| Formula | Space group | Case | Theory | Remark | Result |
|---|---|---|---|---|---|
| TiC | Fm-3m, no. 225 | P interstitial migration, at rest P takes a site of C and pushes that atom out, under 1 bar of P2, as if the solution stayed dilute and no compound formed | r²SCAN + harmonic transition-state theory | not checked against measurements; the lowest interstitial has a host atom off its site, which may take a high barrier to reach; in the undisturbed crystal it would dissolve less, bind to vacancies more strongly and perhaps move faster; a lower path may have been missed; reaching this path from the most stable site may cost more | base-10 logarithm of the permeability in atoms per meter per second at 100 °C -72.7; base-10 logarithm of the permeability in atoms per meter per second at 400 °C -32.4; base-10 logarithm of the permeability in atoms per meter per second at 800 °C -13.7 |
| Ga dangling bond with three N back-bonds plus an added Cl atom near the interface between SiO2 and the polar faces of Al0.25Ga0.75N | - | 0.5 Å into the Al0.25Ga0.75N from interface 1, the metal face, (0001), of Al0.25Ga0.75N against SiO2 | HISS | one site in one model; shallow levels aren't counted; a lower structure may be missing; the passivant also bonds to other atoms | equilibrium defect charge state across the full band gap of Al0.25Ga0.75N 0.00 e |
| GaN capped with Si3N4 on its polar surfaces | - | Si atom (bonded to 3 N at 1.75 to 1.83 Å and 1 Si at 2.57 Å; 1.3 Å from the defect's centre; 3.3 Å into the amorphous Si3N4 from the interface at the N face (000-1) of GaN) at an N vacancy (charge +1; 4.0 Å into the amorphous Si3N4 from the interface at the N face (000-1) of GaN) in a stack | HSE06 ΔSCF | atoms' shifts narrowly missed their lab check; one small model of the interface; the frozen core made Si's shifts 12% too large in test molecules | Si 2p core-level shift relative to the same atom in the defect-free structure 0.58 eV |
| H3PO4-promoted aqueous hydrolysis of the B–O bond in the borosilicate glass model cluster BF2–OSi(OH)3 | - | 3 further explicit waters, etchant at 1 mol/L, associative path | r²SCAN-D4/SMD//B3LYP-D4 | this method missed its lab check; the change with temperature is unreliable; a deeper minimum may come first, from which it would be higher | log₁₀(k_TST/s⁻¹) per bond (80 °C, [etchant] = 1 M) 6.3; log₁₀(k_TST/s⁻¹) per bond (160 °C, [etchant] = 1 M) 7.7 |
| pristine (0001) facet of hexagonal-phase La2O3 | - | reacted Si2H6 (split into SiH3 (on O) and SiH3 (on La)), coverage 0.83 per nm² | r²SCAN on r²SCAN+rVV10 geometries | other products may be lower | adsorbate-induced VL shift vs. the surface before adsorption 0.52 eV |
| monoclinic HfO2 | P21/c | Si on Hf's site next to W on Hf's site, net spin 1 μB at charge +1 and 2 μB at charge 0, in a metastable form at charge 0 | r²SCAN | - | configuration coordinate displacement ΔQ for the +1/0 transition 1.79 amu^½ Å; max. atomic displacement, +1/0 0.16 angstrom |
| HfSiO4 | I4_1/amd, no. 141 | Mn atom occupying a Hf lattice site (MnHf), charge +1, spin 2, about Cs symmetry, nucleus: O with 1 Si at 1.65 Å, 1 Mn at 1.90 Å and 1 Hf at 2.38 Å, 1.9 Å from the atom with the most spin | HSE06 | the ground state is unsure | integrated p spin density inside the atomic PAW sphere -0.012 electrons |
| MgSiO3 in non-crystalline form | - | one Ar atom | rev-vdW-DF2 on r²SCAN+rVV10 geometries | not checked against measurements; a learned potential made the glass | ΔE_sol (free gas → lowest-energy site, negative if exothermic, median over 5 cells) 0.47 eV |